{"compound": "gaseous SbCl4", "system": "name: antimony tetrachloride", "method": "G0W0@ωB97X-D3(BJ)//ωB97X-D3(BJ)", "remark": "not checked against measurements", "electron binding energy of occupied level 7, numbered downward from the highest with degenerate levels taken together [eV]": 14.0, "electron binding energy of occupied level 8, numbered downward from the highest with degenerate levels taken together [eV]": 14.5, "electron binding energy of occupied level 9, numbered downward from the highest with degenerate levels taken together [eV]": 14.9, "electron binding energy of occupied level 10, numbered downward from the highest with degenerate levels taken together [eV]": 18.9, "electron binding energy of occupied level 11, numbered downward from the highest with degenerate levels taken together [eV]": 25.0, "electron binding energy of occupied level 12, numbered downward from the highest with degenerate levels taken together [eV]": 25.6}
{"compound": "gaseous NbCl5(OMe2)", "system": "name: pentachloro(dimethyl ether)niobium", "method": "G0W0@ωB97X-D3(BJ)//ωB97X-D3(BJ)", "remark": "not checked against measurements", "electron binding energy of occupied level 7, numbered downward from the highest with degenerate levels taken together [eV]": 13.3, "electron binding energy of occupied level 8, numbered downward from the highest with degenerate levels taken together [eV]": 13.3, "electron binding energy of occupied level 9, numbered downward from the highest with degenerate levels taken together [eV]": 14.0, "electron binding energy of occupied level 10, numbered downward from the highest with degenerate levels taken together [eV]": 14.1, "electron binding energy of occupied level 11, numbered downward from the highest with degenerate levels taken together [eV]": 14.5, "electron binding energy of occupied level 12, numbered downward from the highest with degenerate levels taken together [eV]": 14.6}
{"compound": "gaseous WOCl", "system": "name: chlorooxotungsten", "method": "G0W0@ωB97X-D3(BJ)//ωB97X-D3(BJ)", "remark": "not checked against measurements", "electron binding energy of occupied level 7, numbered downward from the highest with degenerate levels taken together [eV]": 12.5, "electron binding energy of occupied level 8, numbered downward from the highest with degenerate levels taken together [eV]": 12.8, "electron binding energy of occupied level 9, numbered downward from the highest with degenerate levels taken together [eV]": 13.5, "electron binding energy of occupied level 10, numbered downward from the highest with degenerate levels taken together [eV]": 13.7, "electron binding energy of occupied level 11, numbered downward from the highest with degenerate levels taken together [eV]": 14.5, "electron binding energy of occupied level 12, numbered downward from the highest with degenerate levels taken together [eV]": 24.9}
{"compound": "gaseous NiCpF", "system": "name: (cyclopentadienyl)fluoronickel", "method": "G0W0@ωB97X-D3(BJ)//ωB97X-D3(BJ)", "remark": "not checked against measurements", "electron binding energy of occupied level 7, numbered downward from the highest with degenerate levels taken together [eV]": 12.3, "electron binding energy of occupied level 8, numbered downward from the highest with degenerate levels taken together [eV]": 12.6, "electron binding energy of occupied level 9, numbered downward from the highest with degenerate levels taken together [eV]": 13.6, "electron binding energy of occupied level 10, numbered downward from the highest with degenerate levels taken together [eV]": 13.9, "electron binding energy of occupied level 11, numbered downward from the highest with degenerate levels taken together [eV]": 13.9, "electron binding energy of occupied level 12, numbered downward from the highest with degenerate levels taken together [eV]": 14.0}
{"compound": "gaseous SeCl(NHtBu)", "system": "name: (tert-butylamido)chloroselenium", "method": "G0W0@ωB97X-D3(BJ)//ωB97X-D3(BJ)", "electron binding energy of occupied level 7, numbered downward from the highest with degenerate levels taken together [eV]": 13.4, "electron binding energy of occupied level 8, numbered downward from the highest with degenerate levels taken together [eV]": 13.5, "electron binding energy of occupied level 9, numbered downward from the highest with degenerate levels taken together [eV]": 13.9, "electron binding energy of occupied level 10, numbered downward from the highest with degenerate levels taken together [eV]": 14.3, "electron binding energy of occupied level 11, numbered downward from the highest with degenerate levels taken together [eV]": 14.9, "electron binding energy of occupied level 12, numbered downward from the highest with degenerate levels taken together [eV]": 15.8}
{"compound": "gaseous RhBr3", "system": "name: rhodium tribromide", "method": "G0W0@ωB97X-D3(BJ)//ωB97X-D3(BJ)", "remark": "not checked against measurements; a ground state's spin is unsure", "electron binding energy of occupied level 7, numbered downward from the highest with degenerate levels taken together [eV]": 12.9, "electron binding energy of occupied level 8, numbered downward from the highest with degenerate levels taken together [eV]": 13.1, "electron binding energy of occupied level 9, numbered downward from the highest with degenerate levels taken together [eV]": 24.0, "electron binding energy of occupied level 10, numbered downward from the highest with degenerate levels taken together [eV]": 24.3}
{"compound": "gaseous Ga(NH3)", "system": "name: amminegallium", "method": "G0W0@ωB97X-D3(BJ)//ωB97X-D3(BJ)", "remark": "not checked against measurements", "electron binding energy of occupied level 7, numbered downward from the highest with degenerate levels taken together [eV]": 25.0, "electron binding energy of occupied level 8, numbered downward from the highest with degenerate levels taken together [eV]": 28.7}
{"compound": "gaseous RuBr(CO)3", "system": "name: bromotricarbonylruthenium", "method": "G0W0@ωB97X-D3(BJ)//ωB97X-D3(BJ)", "remark": "not checked against measurements", "electron binding energy of occupied level 7, numbered downward from the highest with degenerate levels taken together [eV]": 10.7, "electron binding energy of occupied level 8, numbered downward from the highest with degenerate levels taken together [eV]": 10.8, "electron binding energy of occupied level 9, numbered downward from the highest with degenerate levels taken together [eV]": 10.8, "electron binding energy of occupied level 10, numbered downward from the highest with degenerate levels taken together [eV]": 11.2, "electron binding energy of occupied level 11, numbered downward from the highest with degenerate levels taken together [eV]": 15.1, "electron binding energy of occupied level 12, numbered downward from the highest with degenerate levels taken together [eV]": 16.3}